First-principles data

Q: What does SevenNet-l3i5 (machine-learned potential) give for RbCsGeF6 (P3m1) (remark: without LO-TO splitting)?
A: The highest optical phonon frequency at Γ is 552 1/cm.

Q: What does LDA (VWN) give for WCrN2 (P3m1) (on the lattice of WMoN2)?
A: The D(E) averaged from about 0.2 eV below to about 0.2 eV above E_F is 0.431 states/eV per atom, the avg. Fermi velocity v_F is 2.489 10⁵ m/s, the spin polarization near E_F is 8.51 % and the largest atomic spin magnetic moment is 1.619 Bohr magnetons.